## amorphous InGaZnO4 with 6.9 OH groups/nm², surface Ga atom (bonded to 4 O, and to N of the adsorbate; 1.0 Å below the adsorbate-free surface's top heavy atom) beside intact adsorbed SiH3(NMe2), at a coverage of 0.86/nm²
r2SCAN+rVV10 results
remark: one small patch, and a learned potential made the glass; the surface is metastable, as it has a lower form; partly dissociated, with a bond stretched by over 18%
length of the shortest gallium–oxygen bond: 1.84 Å
length of the longest gallium–oxygen bond: 2.11 Å
Ga(surface)-N(adsorbate) bond distance: 1.95 Å